r²SCAN+rVV10 run on AgGaSiSe4 in I-4 finished: elastic stiffness constant C11 = 59.4 GPa, elastic stiffness constant C12 = 20.7 GPa, elastic stiffness constant C13 = 35.9 GPa, elastic stiffness constant C33 = 52.9 GPa, elastic stiffness constant C44 = 25.4 GPa, elastic stiffness constant C66 = 19.0 GPa